Computed values

1. InMo3Se3 (P63/m), (10-10) surface, slab: large: learned potential, on a structure that it relaxed and DFT didn't MLIP adsorption energy of C (MLIP-relaxed structure, no DFT relaxation) 3.79 eV, MLIP adsorption energy of O (MLIP-relaxed structure, no DFT relaxation) 2.01 eV, MLIP-predicted adsorption energy difference (C minus O) at the MLIP-optimized geometry without DFT reoptimization 1.781 eV
2. iron rhodium silicide Fe3Rh4Si (R-3m, #166), (11-20) surface: learned potential, on a structure that it relaxed and DFT didn't MLIP adsorption energy of C (MLIP-relaxed structure, no DFT relaxation) 2.04 eV, MLIP adsorption energy of O (MLIP-relaxed structure, no DFT relaxation) -0.38 eV, MLIP-predicted adsorption energy difference (C minus O) at the MLIP-optimized geometry without DFT reoptimization 2.41 eV